DFT results

1. LiYI4 (space group P2/m): DFT-r2SCAN bulk modulus K 9 GPa
2. Cd2ZnSe3 (space group Imm2): r²SCAN+rVV10 bulk modulus K 58 GPa
3. calcite-type vanadium borate (space group R-3c): r²SCAN+U bulk modulus K 204 GPa
4. MgB12C2 (space group Imma): DFT-r2SCAN bulk modulus K 234 GPa
5. La5IrSb2 (space group Pnma): DFT-r2SCAN bulk modulus K 54 GPa
6. LiCu2TaSe4 (space group P-42m): DFT-r2SCAN bulk modulus K 23 GPa
7. Pd4H (space group Pm-3m): DFT-r2SCAN bulk modulus K 179 GPa
8. WSiO5 (space group C2/c): DFT-r2SCAN bulk modulus K 84 GPa
9. Nb3Cr3N (space group Fd-3m): DFT-PBEsol bulk modulus K 262 GPa
10. BiZrO4 (space group P-1): r²SCAN+rVV10 bulk modulus K 152 GPa
11. Hf4FeN2 (space group Cmcm): DFT-r2SCAN bulk modulus K 196 GPa
12. Zr4Ga3Ge (space group Pmm2): DFT-r2SCAN bulk modulus K 126 GPa
13. AgHgS (space group C2/m): DFT-r2SCAN bulk modulus K 27 GPa
14. SrPd4Sb2 (space group P42/mnm): DFT-r2SCAN bulk modulus K 107 GPa
15. pyrochlore Lu2V2O7: DFT-r2SCAN bulk modulus K 219 GPa
16. Y3AsS2 (space group P-3m1): DFT-r2SCAN bulk modulus K 92 GPa
17. Ba2LaAg5Se6 (space group C2/m): r²SCAN+rVV10 bulk modulus K 51 GPa
18. KNi2S2 (space group P-3m1): DFT-r2SCAN bulk modulus K 63 GPa
19. Sc2O2Te (space group I4/mmm): DFT-r2SCAN bulk modulus K 98 GPa
20. Pt3Sn2OsTe6 (space group P-3m1): r²SCAN+rVV10 bulk modulus K 59 GPa
21. Gd3Mo6SbO24 (space group P1): DFT-r2SCAN bulk modulus K 61 GPa
22. Sc3MgPt2 (space group P-3m1): DFT-r2SCAN bulk modulus K 105 GPa
23. CuCrAs2S6 (space group C2): r²SCAN+rVV10 bulk modulus K 36 GPa
24. Li4CrO5 (space group C2/c): DFT-r2SCAN bulk modulus K 81 GPa